| formula | symmetry | case | theory | remark | result |
|---|---|---|---|---|---|
| orthorhombic Hf2ZrSnO8 | Pmm2, orthorhombic | - | PBEsol | doubtful | directionally averaged hole effective mass (harmonic mean) 1.578 m_0 |
| tetragonal Hf2N | P4_2/mnm, tetragonal | - | PBEsol | - | electronic density of states near the Fermi level (within about 0.2 eV) 0.420 states/eV per atom |
| hexagonal MoSeTe | P6_3mc, hexagonal | +0.5% biaxial strain in the (0001) plane | rev-vdW-DF2 | - | out-of-plane strain ε_⊥ for the (0001) orientation -0.213 % |
| rhombohedral Zr3Mo3GaSn | R3, rhombohedral | at 12 GPa | PBEsol | - | electronic density of states near the Fermi level (within about 0.2 eV) 1.040 states/eV per atom |
| trigonal Ta2NbSi3C6 | P3m1, trigonal | - | r²SCAN+D3(BJ)+SOC | - | calculated electronic band gap 0.00 eV |
| orthorhombic KScHf2O6 | Amm2, orthorhombic | at 10 GPa | r2SCAN | - | directionally averaged hole effective mass (harmonic mean) 1.695 m_0 |
| rhombohedral BiMn2SbO6 | R3, rhombohedral | spins ferromagnetic | PBEsol | - | net magnetization 0.80 μB/atom |
| rhombohedral ZrTaCSi | R3m, rhombohedral | - | PBEsol | - | electronic density of states near the Fermi level (within about 0.2 eV) 0.610 states/eV per atom; average v_F 4.271 10⁵ m/s |